According to r²SCAN + one-dimensional multiphonon theory with HSE06 coupling, the complex formed by a Sn-for-Hf substitution and a vacant O site in monoclinic HfO₂ (space group P2₁/c, #14) (3-fold Hf-coordinated O site, mean distance 2.08 Å, total magnetic moment 0 μB for q = +2 and 1 μB for q = +1, metastable configuration for q = +1) (remark: one charge is never the lowest (negative U); the host also self-traps holes; other routes probably dominate; such values missed their lab check badly, and real capture can be far faster) has a direct nonradiative multiphonon hole capture cross section at T = 300 K, initial charge state +1 of 1.3e-21 cm². According to LAK on r²SCAN geometries, a Zn atom (neighbours O at 1.89, 1.94, 2.00 and 2.05 Å; nearest metal Zn at 2.86 Å; 2.51 Å from the defect) at interstitial H (charge 0; as H on metal; nearest metals Zn at 1.7 Å, Zn at 1.8 Å, Zn at 2.5 Å, Zn at 2.8 Å and Zn at 2.8 Å) in a-In-Zn-O (cation ratio In:Zn = 1:3) (remark: a learned potential made the glass; the structure isn't a minimum in HSE06; this form is never the stable one in HSE06) has a s-like net spin within the atom's PAW radius of -0.002 electrons, a p spin population ρp inside the atom's PAW sphere of -0.002 electrons and a d component of the site-projected spin magnetisation (PAW sphere) of 0.009 electrons. According to LAK on r²SCAN geometries, an O atom (bonded to 3 In and 1 Zn at 1.97 to 2.27 Å) in amorphous InGaZnO₄ generated with a cooling rate of 3 K/ps (quenched sample no. 4, free of defects) (remark: such values missed their lab check; a learned potential made the glass; the sign means little, as η is near 1) has a ¹⁷O NMR quadrupolar coupling parameter C_Q of -2.24 MHz. According to HSE06+rVV10 on r²SCAN+rVV10 geometries, Pt adatom on a free-standing 1T-PtSe₂ monolayer containing a single top-layer Se vacancy (relaxed adsorption geometry, approach from above, periodic sheet of 47 atoms) has a HOMO energy relative to the vacuum level on the atom's side of -6.12 eV and a LUMO energy relative to the vacuum level on the atom's side of -4.12 eV. At the HSE06 on r²SCAN geometries level, an H atom (neighbours In at 1.81 Å (which has 4 O), In at 2.14 Å (5 O), In at 2.38 Å (5 O); nearest O at 2.43 and 2.78 Å) at an O vacancy holding one H (charge -1; as H on metal; the missing O was bonded to 4 In; nearest metals In at 2.2 Å, In at 2.2 Å, In at 2.2 Å, In at 2.3 Å and In at 3.6 Å) in amorphous multicomponent oxide with In, Ga and Zn cations in a mole ratio of 10:1:1 (remark: such values missed their lab check, which had only other elements; a learned potential made the glass; it may ionize in a larger cell; metals trap two of the electrons, and in HSE06 such forms are almost never as stable as charge +1) shows a ²H quadrupole coupling constant C_Q of 0.055 MHz and an EFG asymmetry parameter η of 0.30. According to r2SCAN, one added water molecule (whole or as two hydroxyls) in amorphous Ga-Zn oxide (Ga:Zn = 1:1) (at a site beside a void where it rests at charge 0 as two hydroxyls, with O bonded to Ga at 1.88 Å, Ga at 1.98 Å, and O bonded to Ga at 2.00 Å, Ga at 2.14 Å, Ga at 2.20 Å, Fermi level at the conduction band minimum, against water vapour) (remark: a learned potential made the glass; not checked against measurements, and a related check on crystals missed; without dispersion; one site in one model) has an energy required to form the defect in charge state 0 of -0.62 eV. According to ωB97M-V//ωB97X-D3(BJ), the gas-phase dissociation GaMe2(iPr)⁻ → GaMe(iPr)⁻ + CH3 (remark: not checked against measurements; the ion is at best metastable) has an energy of dissociation at 0 K of 2.08 eV. According to r²SCAN-D4//ωB97X-D3(BJ), the gas-phase dissociative electron attachment e⁻ + AlMe2(SH) → AlMe(SH)⁻ + CH3 (remark: not checked against measurements) has a thermochemical threshold at 0 K of 1.99 eV.